DFT results

At the r2SCAN meta-GGA level, CuInSe2 (space group I-42m) shows a direction-averaged hole mass m_h (harmonic mean) of 2.686 mₑ. When CuInSe2 (chalcopyrite, I-42d) is measured, the hole mass is 0.71 m_e (300 K).

According to GGA-PBEsol, AuPt (space group P-6m2) has a density of electronic states g(E) within roughly 0.2 eV on either side of the Fermi level of 1.333 states/eV per atom and a ⟨v_F⟩ of 2.990 10⁵ m/s.

At the HSE06 hybrid DFT level, BaSnO3 (space group R-3c) shows a computed band-gap energy of 2.61 eV. Experiment gives BaSnO3 (perovskite, Pm-3m) a band gap of 3.0 eV (approximate).

At the GGA-PBEsol level, Co2 Ge2 Hf1 Zn1 (space group P-3m1, No. 164) shows a formation energy from the elements of -0.38 eV atom⁻¹.

At the HSE06 hybrid DFT level, Cs2 Ga1 I4 Na1 (space group P2/m, No. 10) shows a computed band-gap energy of 3.75 eV.

According to AM05, L10 AuCu has a lowest zone-centre optic mode frequency (negative when imaginary) of 143.2 cm^-1.

According to GGA-PBEsol, Mo3 Nb1 (space group P4/mmm, No. 123) has an atomic volume of 15.8 A^3/atom.

According to r²SCAN+rVV10, Ga2 Pb1 Se2 Sn1 (space group R3m, No. 160) (remark: doubtful: the cells may differ in a second way, such as a distortion that only some of them made, so their differences needn't come from the stated change; without LO-TO splitting) has an ω_max(Γ) of 269 cm^-1.